RPBE ΔSCF on r2SCAN+rVV10 geometries predicts that a C atom (in C2H6N; bonded to 3 H and N; one of 2 alike) of the adsorbed product of the step SiMe3* → SiMe2* + Me* (earlier: SiMe3(NMe2) dissociates at its bond to NMe2) on Cu(111) (clean surface) (coverage 1.14 per nm²) (remark: not checked against measurements; the product may have lower forms) has a core-level C 1s binding-energy shift (relative to C bonded to 3 H and N in gaseous SiMe3(NMe2), after adding the adsorbate-free surface's work function) of -1.41 eV. PBEsol + harmonic transition-state theory on rescaled r2SCAN geometries and vibrations predicts that an extra N atom in amorphous Ta2N (mean over cells, no tunneling) (remark: not checked against measurements; exchange with the host's own atoms wasn't searched, and may be easier; for H in metallic glasses such barriers are mostly above the measured ones; a learned potential made the glass; may be off by several orders of magnitude) has a log10 of the diffusivity in m²/s (25 °C) of -42.0, a log10 of the diffusivity in m²/s (100 °C) of -34.9 and a log10 of the diffusivity in m²/s (400 °C) of -22.2. rev-vdW-DF2 gives orthorhombic HfSi (011) (No. 62) (outer planes as cut: Si2/Hf2/Hf2/Si2 at depths of 0.0/0.8/1.6/2.4 Å, axes: 6.9 × 3.8 × 5.2 Å) (remark: not checked against measurements) a work function of 4.52 eV. transition-state theory on r2SCAN+rVV10 predicts that (1-ethyl-1,4-cyclohexadiene)(ethylbenzene)ruthenium adsorbed on a full inhibitor layer of 3-hexyne (bound by hexyne → C6H9* + ½ H2; 3.2 per nm²) on bare Ru(0001) (1.57 nm² cell, gas at 10 Pa) (remark: not checked against measurements; with estimated vibrations) has a log10 of the equilibrium fractional coverage by the intact molecule, ignoring reactions (250 °C) of -8.4. HSE06 ΔSCF on r2SCAN+rVV10 geometries predicts that a Si atom (in H9NSi3; bonded to 2 H and N, and to O of the surface) of reacted trisilylamine (rearranged) on clean MgO(100) slab (coverage 0.71 per nm²) (remark: not checked against measurements; other products may be lower) has a core-level Si 2p3/2 binding-energy shift (relative to Si bonded to 3 H and N in gaseous SiH3(NSi2H6)) of -1.48 eV. r²SCAN predicts that a Zn atom (neighbours O at 1.91, 1.94 and 2.18 Å; H at 1.61 Å; nearest metal Ga at 3.14 Å; 1.61 Å from the defect) at interstitial H (charge -1; as H on metal; nearest metals Zn at 1.6 Å, In at 1.9 Å, Ga at 2.8 Å, In at 2.9 Å and In at 2.9 Å) in a-In–Ga–Zn–O with cation ratio In:Ga:Zn = 1:2:1 (remark: such values missed their lab check; a learned potential made the glass; usually not the lowest form at this charge) has a quadrupole coupling C_Q of ⁶⁷Zn of 24.1 MHz and a field-gradient asymmetry η of 0.31. RPBE at r2SCAN's lattice gives a Sc–C defect pair (Sc_Hf–C_O) in orthorhombic HfO₂ (No. 29) (charge -1, at a 3-fold site of O, C1 symmetry, local vibrational mode: the only one) (remark: its lab check passed, but had no case like this; the structure may be metastable in r2SCAN; may lie within the host's longitudinal optical band) a harmonic wavenumber of 795 cm-1. r²SCAN gives an O atom (bonded to 4 Ga; 2.56 Å from the defect) at an O vacancy (charge +2; the missing O was bonded to 1 In and 2 Ga; nearest metals Ga at 2.1 Å, Ga at 2.3 Å, Ga at 2.5 Å, In at 2.9 Å and Ga at 2.9 Å) in amorphous In-Ga-Zn oxide (In:Ga:Zn = 1:4:1) (remark: such values missed their lab check; a learned potential made the glass) a quadrupole coupling C_Q of ¹⁷O of -2.18 MHz and a field-gradient asymmetry η of 0.82. ωB97X-D3(BJ) gives gaseous NHtBu (name: tert-butylaminyl radical) a zero-point energy of 3.669 eV. HSE06 on r2SCAN geometries predicts that an In atom (bonded to 5 O and 1 H; to 5 O without the defect; 1.85 Å from the defect) at an O vacancy holding two H (charge 0; as two H on metals; the missing O was bonded to 2 In and 2 Zn; nearest metals Zn at 2.1 Å, Zn at 2.2 Å, In at 2.2 Å, In at 2.5 Å and Zn at 3.5 Å) in a-In–Ga–Zn–O with cation ratio In:Ga:Zn = 1:1:2 (remark: such values missed their lab check, which had only other elements; a learned potential made the glass) has a quadrupole coupling C_Q of ¹¹⁵In of -165 MHz. GGA-PBEsol gives the band of the antisymmetric deformation of CH3 bonded to N (mixed with the umbrella of CH3 bonded to N; the lower in wavenumber of 2 such; 2 modes per cell) at the reacting site after the step SiMe3(NMe2) → SiMe3* + NMe2* on bare AlN(10-10) (0.9 nm² cell) (remark: not checked against measurements; the product may have lower forms) an infrared intensity (per cell, field normal to the surface) of 2.8 km/mol. DD-PBE0 on HSE06 geometries predicts that interstitial Pt in beta-Si3N4 (P63/m) (charge +1, spin 1/2, about Ci symmetry, nucleus: Si with 4 N at 1.71 to 1.77 Å, 2.82 Å from the atom with the most spin, mean of 2 alike) (remark: the isotropic part lacks core polarization) has an isotropic ²⁹Si hyperfine coupling a of 1.27 MHz and an axial ²⁹Si hyperfine coupling b (A∥ = a + 2b) of -0.55 MHz. transition-state theory on HSE06-D3(BJ)//r2SCAN+rVV10 predicts that the reaction H* + H* → H2(g) (recombinative desorption) at two top atoms that surface each other across a trough (Ge-H and Ge-H) on H-covered Si(110) (1.25 nm² cell) (remark: r2SCAN+rVV10 missed its lab check on barriers) has a log10 of the rate constant of crossing the barrier in s⁻¹ (400 °C) of 0.8, a log10 of the rate constant of crossing the barrier in s⁻¹ (600 °C) of 4.0, a log10 of the rate constant of crossing the barrier in s⁻¹ (800 °C) of 6.0 and a log10 of the rate constant of crossing the barrier in s⁻¹ (1000 °C) of 7.4. rev-vdW-DF2//r2SCAN+rVV10 gives the etch step *Ti + *OH + HCl(g) → *Ti-Cl + H2O(g) (HCl turning OH into H2O, with its Cl going to Ti; once the site has reacted with 1 HCl) on pristine TiO₂-terminated (001) facet of SrTiO₃ in its tetragonal phase (1.21 nm² cell) (remark: not checked against measurements) an adsorption energy before reaction (negative if bound) of -0.81 eV, a reaction energy (from the separated reactants to the separated products) of 0.23 eV, a reaction energy (from the separated reactants to the separated products, at the best site found) of 0.04 eV and a reaction energy (from the separated reactants to the adsorbed products, before desorption) of -0.85 eV. optB88-vdW//rev-vdW-DF2 gives WOCl₂* → WCl₂* + O* on W(110) (remark: this method puts whole depositions too far uphill) a reaction energy (each species adsorbed separately) of -0.89 eV. LAK on r2SCAN geometries predicts that a Ga atom (bonded to 5 O; 3.79 Å from the defect) at an O vacancy holding one H (charge -1; as H on metal; the missing O was bonded to 3 Ga; nearest metals Ga at 1.6 Å, Ga at 1.9 Å, Ga at 2.4 Å, Ga at 3.2 Å and Ga at 3.5 Å) in Ga₂O₃ (amorphous) (remark: such values missed their lab check; a learned potential made the glass; metals trap two of the electrons, and in HSE06 such forms are almost never as stable as charge +1) has a quadrupole coupling C_Q of ⁷¹Ga of 29.2 MHz. PBEsol ΔSCF on r2SCAN+rVV10 geometries predicts that an O atom (in MoO2; bonded to Mo, and to Ti of the surface) of the adsorbed product of the step MoO2Cl* → MoO2* + Cl* (earlier: MoO2Cl2 dissociates at its bond to Cl) on bare anatase TiO2(101) (coverage 0.86 per nm²) (remark: not checked against measurements; the product may have lower forms) has a core-level O 1s binding-energy shift (relative to O bonded to Mo in gaseous MoO2Cl2) of -2.53 eV. ωB97M-V with measured sublimation enthalpies and rev-vdW-DF2's formation energy of the solid gives the reaction Ti(C6H6)2(g) + Al(CH3)3(g) → TiAl(s) + 2 C6H6(g) + 3/4 C2H4(g) + 3/2 CH4(g) (remark: this method missed its lab check) a reaction enthalpy at 298 K of -1.66 eV. ωB97X-D3(BJ) predicts that gaseous MgHEt⁻ (doublet, anion of: ethylhydridomagnesium) (remark: the ion is at best metastable) has a Mg-H distance (center to ligand) of 1.788 Å, a Mg-C distance (center to ligand) of 2.157 Å and a C-Mg-H angle of 124 degrees. PBEsol + Kubo-Greenwood predicts that Si lattice sites left vacant at random in cubic NiSi₂ (No. 225) (2.9 per 100 lattice sites, or 4% of the Si sites, atoms at rest, averaged over directions) (remark: not checked against measurements) has a residual resistivity of 34.7 μΩ cm and a residual resistivity per defect concentration of 12 μΩ cm per % of sites. B2GP-PLYP-D3(BJ)//ωB97X-D3(BJ) gives the gas-phase electron-impact dissociative ionization AuCl(N₂) + e⁻ → N₂⁺ + AuCl + 2e⁻ (remark: not checked against measurements) a thermochemical threshold energy at 0 K of 16.85 eV. DFT-LDA predicts that tetragonal (P42/nmc) HfO2 with Gd on 6.25% of the cation sites, Ti on 3.12% of the cation sites and compensating vacancies on 1.56% of the O sites (stress-free, one quasi-random Hf29Gd2TiO63 cell) (remark: not checked against measurements) has a mean optical permittivity of 5.20. r²SCAN gives an O atom (bonded to 1 In, 1 Ga and 2 Zn at 1.84 to 2.33 Å) in a-In–Ga–Zn–O with cation ratio In:Ga:Zn = 2:1:2 (defect-free, quenched sample 4) (remark: such values missed their lab check; a learned potential made the glass) a quadrupole coupling C_Q of ¹⁷O of -3.88 MHz and a field-gradient asymmetry η of 0.56. r2SCAN-D4//ωB97X-D3(BJ) predicts that an intermediate formed when ZrCl₄ undergoes gas-phase ligand exchange with AlI₃ to yield ZrCl₃I and AlClI₂ (singlet, with both the old and the new bonds) (remark: not checked against measurements) has an enthalpy at 298 K relative to the separated reactants of -63.8 kJ/mol. PBEsol ΔSCF on r2SCAN+rVV10 geometries predicts that a C atom (in CH3AlCl; bonded to 3 H and Al) of the adsorbed product of the step O-H* + AlMe2Cl → O-AlMeCl* + CH4 on OH-terminated α-cristobalite SiO₂(101) bearing 4.9 single Si–OH groups per square nanometer (coverage 0.61 per nm²) (remark: its lab check passed, but had no case like this; the product may have lower forms) has a core-level C 1s binding energy (from the vacuum level of the adsorbate-free surface, calibrated to one measured line) of 289.35 eV. transition-state theory on r2SCAN+rVV10 predicts that (benzene)(1,3-cyclohexadiene)ruthenium adsorbed on a full inhibitor layer of aniline (bound by aniline → C6H6N* + ½ H2; 4.5 per nm²) on TiN (100), bare (1.78 nm² cell, gas at 10 Pa) (remark: not checked against measurements; with estimated vibrations) has a log10 of the equilibrium fractional coverage by the intact molecule, ignoring reactions (250 °C) of -9.2. r²SCAN predicts that an O atom (bonded to 1 In, 2 Ga and 1 Zn; 3.81 Å from the defect) at interstitial H (charge -1; as a hydroxyl; nearest metals Zn at 2.4 Å, Ga at 2.5 Å, In at 2.6 Å, In at 2.7 Å and Zn at 3.0 Å) in non-crystalline InGaZnO₄ formed by cooling at 3 kelvin per picosecond (remark: such values missed their lab check; a learned potential made the glass; it may ionize in a larger cell; metals trap two of the electrons, and in HSE06 such forms are almost never as stable as charge +1; includes a lasting rearrangement of the glass) has a quadrupole coupling C_Q of ¹⁷O of 3.22 MHz and a field-gradient asymmetry η of 0.46. r2SCAN+rVV10 predicts that Gd/Ta co-substituted Hf₀.₅Zr₀.₅O₂ (monoclinic, P21/c) with cation fractions of 6.25% and 6.25%, respectively (stress-free, one quasi-random Hf14Zr14Gd2Ta2O64 cell) has an effective coordination number of Gd of 6.8, a mean bond length of Gd of 2.277 Å, an effective coordination number of Hf of 6.7, a mean bond length of Hf of 2.128 Å, an effective coordination number of Zr of 6.7 and a mean bond length of Zr of 2.142 Å. r2SCAN on HSE06 geometries gives a vacancy–Ti defect pair (Vac_In–Ti_In) in bixbyite In₂O₃ (charge -1, spin 1/2, on the In site with 6 O at a mean 2.18 Å and the In site with 6 O at a mean 2.19 Å, about C1 symmetry, nucleus: In with 6 O at 2.10 to 2.27 Å, 2.27 Å from the atom with the most spin) (remark: this charge is never the stable one; the isotropic part lacks core polarization) an isotropic ¹¹⁵In hyperfine coupling a of -122 MHz and an axial ¹¹⁵In hyperfine coupling b (A∥ = a + 2b) of -1.53 MHz. B2GP-PLYP-D3(BJ)//ωB97X-D3(BJ) gives gaseous CH2NH2 (name: aminomethyl radical) (remark: not checked against measurements) a vertical ionization energy of 7.00 eV. PBE0-D3(BJ) on r2SCAN+rVV10 geometries predicts that the reaction Si-O + NH3 → Si-NH2 + H-O of one molecule with one Si-O bond in amorphous Si4O5N2 (at one 1.61 Å bond picked as typical, with the attacked Si bonded to 3 O and 1 N, and the leaving O to 2 Si at an angle of 131° to the bond) (remark: a learned potential made the glass) has a theoretical gap of the cell at Γ (before the molecule comes) of 6.07 eV and a theoretical gap of the cell at Γ (with the molecule beside it, before it reacts) of 6.03 eV. ωB97M-V//ωB97X-D3(BJ) predicts that formation of the HfCl₄⁻ product ion from gas-phase HfCl₄(C₂H₄)⁻ by C₂H₄ loss (remark: not checked against measurements) has a dissociation energy at 0 K of 1.02 eV.